DFT results

C-face 3C-SiC(111) with a mixed termination of 1/3 CCH, 1/3 CN and 1/3 H under +0.8% strain by our DFT code (r2SCAN) => χ 5.58 eV
1:1:1 CN/H/SiH3-terminated 3C-SiC(111) (C face, ε = +0.8%) by HSE06 hybrid DFT => χ 5.68 eV
strained Si(111) (−3%) functionalized with ⅔ monolayer of H and ⅓ monolayer of I by HSE06 hybrid DFT => χ 4.32 eV
Si(111) terminated with 2/3 H and 1/3 SiH3 by HSE06 hybrid DFT => χ 3.90 eV
(111)-oriented diamond with hydrogen surface termination by HSE06 hybrid DFT => χ -1.52 eV
⅓ CH3 + ⅓ H + ⅓ SH on Si(111) at +1% strain by VASP (HSE06) => χ 3.79 eV